Computed values

hydroxylated m-HfO2(-111) (2.3 terminal OH and 2.3 μ-OH per nm²), band of the skeletal bend at W bonded to five F and two O (mixed with the skeletal bend at Hf bonded to F and six O; the 3rd highest in wavenumber of 3 such; one mode per cell) at the reacting site after the step O-H* + WF6 → O-WF5* + HF, lateral cell size 1.3 nm²
functional: r2SCAN+rVV10
remark: the product may have lower forms; less sure, as it couples to atoms that were held
share of the named motion in the band: 69 %

alpha-quartz SiO2 (space group P3_221, no. 154), C_Si-C_O, charge state -1, total spin 1/2, approximate point group C1
functional: DD-PBE0 on HSE06 geometries
remark: this charge is never the stable one
net spin on all the C atoms: 0.84 electrons
net spin on all the O atoms: 0.13 electrons
net spin on all the Si atoms: 0.03 electrons

loss of one Cl atom from adsorbed Al(C2H5)Cl to the surface, forming Al(C2H5)* and Cl*, on Al-terminated CuAl2(001) (θ phase)
functional: harmonic transition-state theory on r2SCAN+rVV10//rev-vdW-DF2
remark: the same calculation in rev-vdW-DF2 missed its lab check on barriers
log10 of the forward rate constant in s⁻¹ (200 °C): 7.3
log10 of the forward rate constant in s⁻¹ (300 °C): 8.3
log10 of the forward rate constant in s⁻¹ (400 °C): 9.0
log10 of the backward rate constant in s⁻¹ (300 °C, per site at unit coverages): 9.3

AlN (wurtzite), Ca content 4.17% and Hf content 4.17% of cation sites, zero stress, one Al44Ca2Hf2N48 SQS supercell, coherent switching path through the planar layered-hexagonal structure
functional: LDA
remark: not checked against measurements
switching barrier: 166.2 meV per formula unit
energy of the reversed state relative to the start, with the dopants left in place: 6.5 meV per formula unit
spontaneous polarization (half the charge switched along c): 129.5 μC/cm²

Ru-doped Σ5 (210)[001] symmetric tilt grain boundary of bcc Mo, solute at its minimum-energy site, area per solute 0.89 nm²
functional: r2SCAN
shortest Ru-Mo distance from the solute: 2.51 Å
Bader charge of the Ru solute: -0.88 e
Voronoi volume of the Ru solute: 15.2 Å³

peroxide defect formed by hole self-trapping (charge state +2) in amorphous In-Ga-Zn-O (In:Ga:Zn = 5:1:6), on atoms within a few Å of an O site at the top of the valence band, originally bonded to Ga at 1.88 Å, Zn at 2.00 Å, In at 2.15 Å, Zn at 2.17 Å
functional: DD-PBE0
remark: a learned potential made the glass; not checked against measurements, and a related check on crystals missed; one site in one model; includes a lasting rearrangement of the glass
transition level below conduction band (+2/0): 1.65 eV
transition level above valence band (+2/0): 1.26 eV

amorphous In-Ga-Zn-O (In:Ga:Zn = 1:3:2), Ga atom (bonded to 4 O at 1.83 to 1.88 Å) (the lower in coupling of 2 such), defect-free quenched configuration #1
functional: LAK on r2SCAN geometries
remark: such values missed their lab check; a learned potential made the glass
quadrupole coupling C_Q of ⁷¹Ga: -16.1 MHz

clean Si(001)-2×1, band of the Si-H stretch of SiH bonded to three Si (one mode per cell) at the reacting site after the step SiH2Cl2(g) → SiHCl2* + H* (at the two atoms of one dimer (bare Si and bare Si)), 2.4 nm² cell
functional: rev-vdW-DF2
remark: the product may have lower forms
harmonic wavenumber: 2084 cm-1